Calculated properties

Q: What does RPBE ΔSCF on r2SCAN+rVV10 geometries give for a surface Ru atom (bonded to 6 Al and 4 Ru, and to S of the adsorbate; 0.1 Å above the adsorbate-free surface's top heavy atom) beside reacted MeSH (split into CH3S (on Ru) and H (on Ru)) on RuAl(110) (clean surface) (1.00 nm⁻² coverage) (remark: its lab check passed, but had no case like this; other products may be lower)?
A: The core-level Ru 3d5/2 binding-energy shift (relative to the substrate's own line) is 0.30 eV.